{"formula": "(100)-oriented GdAu2Si2 surface", "sg": "I4/mmm", "case": "6.3 Å thick film", "xc": "r²SCAN", "surface energy [J/m²]": 1.2}